DFT results

Q: What does DFT-r2SCAN give for stishovite (silicon(IV) oxide)?
A: The energy relative to the C2/m structure is -56.46 meV/atom.